DFT results

Crystal  Case  Method  Remark  E_seg at the most stable site vs. the same site type in bulk NiAl (negative if bound) [eV]
CsCl-type NiAl Σ3 (111)[11̄0] symmetric tilt boundary with Ti replacing Al  solute coverage 1.76 atoms/nm²  PBEsol  not checked against measurements  -0.30